Calculated properties

Q: What does r²SCAN give for orthorhombic MgNi2Ir (Cmmm, #65)?
A: The imaginary dielectric function ε_2 (interband only) at 3 eV is 11 and the imaginary dielectric function ε_2 (interband only) at 5 eV is 5.8.

Q: What does r²SCAN give for Ti4In3 (P6/mmm)?
A: The spectral reflectance R(λ) at 450 nm is 44 %, the spectral reflectance R(λ) at 550 nm is 52 %, the spectral reflectance R(λ) at 633 nm is 52 % and the spectral reflectance R(λ) at 650 nm is 52 %.

Q: What does r²SCAN give for trigonal Sc4In2CN (P-3m1, #164)?
A: The shear elastic modulus is 68.4 GPa, the Young's modulus (Y) is 167 GPa, the Poisson ratio is 0.22, the D_calc is 5.07 g/cm³, the bulk modulus (K) is 98.8 GPa and the universal anisotropy index A^U is 0.11.

Task: estimate the r²SCAN result for trigonal K2Al2Sb2O7 (P-3m1, #164).
Answer: bulk elastic modulus 52 GPa

Task: estimate the r²SCAN result for tetragonal CaAuZnAl2 (I4mm, #107).
Answer: ρ × λ (worst axis) 13.4 ×10⁻¹⁶ Ω m²

Q: What does r²SCAN give for orthorhombic Ba3Sn5 (Cmcm, #63) (remark: metallic, and in good metals electrons carry most of the heat)?
A: The ratio of bulk modulus to shear modulus is 1.64, the longitudinal sound velocity is 3.16 km s⁻¹, the v_t is 1.83 km s⁻¹, the average speed of sound is 2.03 km s⁻¹, the Debye temperature T_D is 184 K and the κ_L,min is 0.35 W/(m K).

Task: estimate the r2SCAN+U shifted to the HSE06 gap result for LiSrCeCl6 (P-31c).
Answer: long-wavelength limit of the optical refractive index n_∞ 1.62, high-frequency dielectric constant 2.61, n(589 nm) 1.63, long-wavelength birefringence 0.017, double refraction for 589 nm light 0.018 and Abbe no. 60

Task: estimate the r²SCAN result for CeMo2Si2C (P4/mmm).
Answer: bare intraband plasma frequency ħω_p 2.61 eV, ħω of the lowest plasmon 17.36 eV, solar-weighted absorptance of an optically thick sample 45 %, light transmittance τ_v of a 10 nm layer 23 %, hyperbolic spectral bandwidth Δ(ħω) 0.00 eV and average imaginary part of the interband relative permittivity (800–2500 nm) 39

Task: estimate the r2SCAN+rVV10 result for monoclinic CsLiTlBr3 (P21/m, #11).
Answer: nearest-neighbour bond length d(Li–Br) 2.46 Å, nearest-neighbour bond length d(Tl–Br) 3.12 Å and nearest-neighbour bond length d(Cs–Br) 3.53 Å

Task: estimate the r²SCAN result for tetragonal TaNb4Si3 (I4/mcm, #140).
Answer: elastic tensor component C11 401 GPa, elastic tensor component C12 129 GPa, elastic tensor component C13 110 GPa, elastic tensor component C33 351 GPa, elastic tensor component C44 92.1 GPa and elastic tensor component C66 136 GPa

Task: estimate the r²SCAN result for hexagonal ZrNiAuAl (P63mc, #186).
Answer: nearest-neighbour bond length d(Ni–Al) 2.51 Å, nearest-neighbour bond length d(Au–Al) 2.62 Å and nearest-neighbour bond length d(Zr–Au) 2.80 Å

Task: estimate the r2SCAN+rVV10 result for monoclinic C7H10O5 (P21, #4).
Answer: m*_h (12° off [10−1]) 2.4 m₀, m*_h (5° off [101]) 6.1 m₀ and hole effective mass along b 36 m₀

Task: estimate the r2SCAN+U result for triclinic LiMnV(PO4)2F2 (P1, #1).
Answer: density of states effective mass for electrons 3.2 m₀, N_c at 300 K 1.4e+20 cm⁻³, energy difference from the first conduction band to the next with the same spin 0.17 eV, hole DOS mass m_dh 19 m₀, effective density of states in the valence band at 300 K 2.1e+21 cm⁻³ and energy separation to the next valence band of the same spin 0.39 eV

Task: estimate the r²SCAN result for tetragonal Sc2TaRu5Si2 (P4/mbm, #127).
Answer: ω_p 2.53 eV, rms Fermi velocity ⟨v_F²⟩^(1/2) 3.06 ×10⁵ m/s, bulk resistivity × electron mean free path 25.6 ×10⁻¹⁶ Ω m², ω_p,min 2.09 eV, ω_p,max 3.24 eV and resistivity–mean free path product along the best axis 16.1 ×10⁻¹⁶ Ω m²

Q: What does r2SCAN+U give for monoclinic VAs2O7 (P21, #4)?
A: The bandgap pressure coefficient α_P is 11.8 meV/GPa, the theoretical band-gap deformation potential dE_g/d ln V is -0.53 eV, the theoretical dE_g^dir/d ln V is -0.57 eV, the logarithmic derivative of the magnetic moment with respect to volume is 0.16 and the bulk modulus (K) is 44.7 GPa.

Task: estimate the r2SCAN shifted to the HSE06 gap result for Zn5TeSe4 (I-4m2).
Answer: long-wavelength limit of the optical refractive index n_∞ 2.53, high-frequency dielectric constant 6.41, n(589 nm) 2.79, long-wavelength birefringence 0.004, double refraction for 589 nm light 0.042 and E_onset (direct absorption, α = 1/μm) 2.15 eV

Task: estimate the r²SCAN result for orthorhombic NiIrGe2 (Pmc21, #26).
Answer: imaginary dielectric function ε_2 (interband only) at 0.5 eV 28, imaginary dielectric function ε_2 (interband only) at 0.75 eV 20, imaginary dielectric function ε_2 (interband only) at 1 eV 22, imaginary dielectric function ε_2 (interband only) at 1.25 eV 30, imaginary dielectric function ε_2 (interband only) at 1.5 eV 28 and imaginary dielectric function ε_2 (interband only) at 2 eV 21

Q: What does r²SCAN give for tetragonal La2MgNi3Ga4 (P-4m2, #115) (remark: metallic, and in good metals electrons carry most of the heat)?
A: The ratio of bulk modulus to shear modulus is 3.01, the longitudinal sound velocity is 4.38 km s⁻¹, the v_t is 2.10 km s⁻¹, the average speed of sound is 2.36 km s⁻¹, the Debye temperature T_D is 265 K and the κ_L,min is 0.68 W/(m K).

Q: What does r2SCAN+rVV10 give for monoclinic BaZrZnAs3 (P21/m, #11)?
A: The mean Bader atomic volume of barium is 27.4 Å³, the mean Bader atomic volume of zirconium is 14.3 Å³, the mean Bader atomic volume of zinc is 14.4 Å³ and the mean Bader atomic volume of arsenic is 31.4 Å³.

Task: estimate the r²SCAN result for Sc6Ge2P3Se (C2/m).
Answer: spectral reflectance R(λ) at 450 nm 41 %, spectral reflectance R(λ) at 550 nm 38 %, spectral reflectance R(λ) at 633 nm 41 % and spectral reflectance R(λ) at 650 nm 41 %

Q: What does HSE06 give for Cs3Ce3PuSe8 (R-3m)?
A: The theoretical bandgap is 1.01 eV.

Task: estimate the r2SCAN+rVV10 result for SrY4Te6 (Cmcm).
Answer: electron occupation of the 4d subshell per yttrium atom 2.1, electron occupation of the 5s subshell per tellurium atom 1.7, occupied Te 5s band center relative to the Fermi level -12.11 eV, electron occupation of the 5p subshell per tellurium atom 4.7 and occupied Te 5p band center relative to the Fermi level -3.72 eV

Q: What does r²SCAN give for monoclinic ZrS2 (C2/m, #12)?
A: The E above hull is 55 meV/atom, the E_coh is 5.60 eV atom⁻¹ and the D_calc is 3.70 g/cm³.
As measured, ZrS2 (P-3m1) has a cohesive energy of 5.98 eV per atom (heats of formation) and a density of 3.82 g/cm³ (pycnometry).

Q: What does r2SCAN+rVV10 give for rhombohedral MnGeSe3 (R-3, #148)?
A: The electric field gradient V_zz at Mn is -1.31 ×10²¹ V/m², the η of the EFG at Mn is 0.00, the magnitude of e²qQ/h at the Mn site is 10.5 MHz, the highest ν_NQR(Mn) is 3.14 MHz, the electric field gradient V_zz at Ge is -5.79 ×10²¹ V/m² and the η of the EFG at Ge is 0.00.